First-principles data

PBEsol gives ordered Mg₀.₅Hg₀.₅S [Cm, no. 8] a bulk elastic modulus of 56 GPa.
MACE-MPA-0 (machine-learned potential) gives BaCuBi [I4₁md, no. 109] a bulk elastic modulus of 34 GPa.
MACE-MPA-0 (machine-learned potential) predicts that Fe₂Co₃Ni₂ [C2/m, no. 12] has a bulk elastic modulus of 174 GPa.
r2SCAN predicts that K₃NbO₂S₂ [Fmm2, no. 42] has a bulk elastic modulus of 16 GPa.
MEAM (force field) gives Pt₂Ni₅ [C2/m, no. 12] a bulk elastic modulus of 208 GPa.
SevenNet-l3i5 (machine-learned potential) gives Ni₃Au₂CuSn₆ [P3̄1m, no. 162] a bulk elastic modulus of 90 GPa.
EAM (force field) predicts that AgCuAl₄ [P3m1, no. 156] has a bulk elastic modulus of 95 GPa.
HSE06 predicts that Ta4Mo3Ir [Pmmm] has a bulk elastic modulus of 263 GPa.
PET-OMat-S (machine-learned potential) gives Ge₄C [C2/m, no. 12] a bulk elastic modulus of 81 GPa.
r2SCAN gives Sr₄CaZn [P4/mmm, no. 123] a bulk elastic modulus of 16 GPa.
PBEsol gives Y₆In₂C [Fm3̄m, no. 225] a bulk elastic modulus of 62 GPa.
PET-MAD-S 1.6+D3(BJ) (machine-learned potential) predicts that Ga₂Se₅ [C2/m, no. 12] has a bulk elastic modulus of 23 GPa.